Computed values

r²SCAN+rVV10 gives H2 adsorbed on amorphous Ta₂O₅ with an OH density of 4.7 per nm², holding the product of O-H* + MoF₆ → O-MoF₅* + HF (slab cell with a surface area of 1.27 nm²) (remark: one patch of a glass that a learned potential made; the precursor's own reaction is doubtful; the slab has a lower form) a μ_cell(after adsorption) − μ_cell(before adsorption), positive for the positive end outward of 0.04 e Å, a vibrational zero-point term in the adsorption energy of 0.06 eV and an entropy of adsorption in the harmonic approximation at 250 °C and 1 bar of -73 J/(mol K).

PBE0-D3(BJ)/SMD//B3LYP-D4 gives HF attack on a Ge(OH)₃-SiH₃ cluster representing SiGe with Ge–Si bond rupture in aqueous medium (3 additional explicit water molecules, 1 M etchant, associative mechanism) (remark: this method missed its lab check; ωB97M-V's barriers for Ge and SiGe are far above those from measured etch rates) a Gibbs free energy barrier at 25 °C (largest rise from the reactants or any preceding minimum) of 163.5 kJ/mol and a log10 of the per-bond transition state theory rate in s⁻¹ at 25 °C in 1 M etchant of -15.8.

r²SCAN-D4//ωB97X-D3(BJ) gives dissociative ionization of gaseous MgI(OH) to MgI⁺ + OH + 2e⁻ by electron impact (remark: not checked against measurements) a thermodynamic threshold (T = 0 K) of 11.94 eV.

ωB97M-V//ωB97X-D3(BJ) gives the gas-phase dissociation GaMe(NH2)⁺ → Ga(NH2) + CH3⁺ (remark: not checked against measurements) a D(0 K) of 4.57 eV.

optB88-vdW//r²SCAN+rVV10 gives the reaction Ru(tmm)(CO)3 → Ru(tmm)(CO)2* + CO* (Ru(tmm)(CO)3 = tricarbonyl(trimethylenemethane)ruthenium) at a full inhibitor layer of butanal (bound by butanal → C4H7O* + ½ H2; 5.6 per nm²) on bare TiN(100) slab (slab cell with a surface area of 1.78 nm²) (remark: not checked against measurements; the inhibitors move aside, over an unknown barrier) a reaction energy to the adsorbed products, relative to the separated reactants of 0.70 eV.

r²SCAN+rVV10 predicts that a free-standing (101) slab of tetragonal (P42/nmc) HfO₂ with 6 cation layers (indexed on a 3.6 × 3.6 × 5.2 Å cell, 1×2 cell, bare, doped with 1 Si for Hf per 89 Å² cell, dopants in the second cation layer) (remark: not checked against measurements; the k-mesh can miss a band edge) has an ionization energy of the surface near the dopants of 7.23 eV, an ionization energy (IE) on the side opposite the dopants of 7.24 eV, an EA (surface nearest the dopants) of 2.33 eV, an E_EA at the face opposite the dopant side of 2.34 eV and a calculated band-gap energy (counting any surface states) of 4.90 eV.

r2SCAN gives a Zn atom (with a share of the trapped electrons; neighbours O at 2.02, 2.03 and 2.10 Å; nearest metal Ga at 2.52 Å; 1.68 Å from the defect) at an O vacancy (charge 0; the missing O was bonded to 1 Ga and 2 Zn; nearest metals Ga at 1.6 Å, Zn at 1.7 Å, Zn at 2.4 Å, Zn at 2.8 Å and Zn at 2.8 Å) in Ga-Zn-O in the amorphous phase (Ga:Zn at. ratio 1:5) (remark: a learned potential made the glass) an additional s electron count in the atom's sphere compared with its defect-free value of 0.05.

HSE06-D3(BJ)//r²SCAN+rVV10 gives the ligand transfer F* + AlCl3 → Cl* + AlFCl2, which hands Cl to a top Zn atom (originally bonded to 4 F and 1 O) on fluorinated wurtzite ZnO (101̄0) surface with an F coverage of 11.9 nm⁻² (A = 1.34 nm² per surface cell) (remark: not checked against measurements; other bonds change too; the surface is metastable, as it has a lower form) an overall reaction energy, separated reactants to separated products of -0.80 eV, a reaction energy to the adsorbed products, referenced to the separated reactants, excluding desorption of -3.48 eV and a ΔE_des of the gaseous product of 2.68 eV.

PBE0-D3(BJ)//ωB97X-D3(BJ) gives the gas-phase reaction Al(CH3CH(CH3)O)(CH3)2 + Si(NH2)4 → Al(CH3)2(NH2) + Si(NH2)3(OCH(CH3)2) (second reactant: a molecular model of an amino group; surface modeled: silicon nitride) (remark: not checked against measurements) a ΔH_TS (298 K, singlet, step 2 of 2, vs. separated reactants) of -74.9 kJ/mol.

r²SCAN on r²SCAN+rVV10 geometries gives a Cl atom (bonded to Si, and to Zn of the surface) of intact adsorbed Si2Cl6 on clean a-InGaZnO₄ slab (surface coverage 0.86 nm⁻²) (remark: one small patch, and a learned potential made the glass; at best metastable, as a reacted form is lower) a ground-state q_Bader(Cl) of -0.70 e, a final-state partial charge on Cl from Bader analysis, including the charge of the core hole of -0.03 e and a gain in QTAIM electron population of the adsorbate due to the core hole (exaggerates the charge transfer) of 0.18.

r²SCAN-D4//PBE0-D3(BJ) predicts that the gas-phase reaction SiCl(CH3)3 → SiCl(CH3)2 + CH3 (remark: not checked against measurements) has a ΔH_rxn at 298 K of 358.8 kJ/mol.

PBE0-D3(BJ) on r²SCAN+rVV10 geometries gives the reaction Si-O + HF → Si-F + H-O of one molecule with one Si-O bond in amorphous-phase Zn₂SiO₄ (for cleavage of one 1.65 Å bond chosen for its low final-state energy, with attack on Si bound to 4 O and the leaving O bridging 1 Si and 2 Zn at 119° and 123° to the cleaved bond) (remark: a learned potential made the glass; the molecule splits at another bond first) a calculated zone-centre energy gap of the cell at the product geometry of 4.86 eV.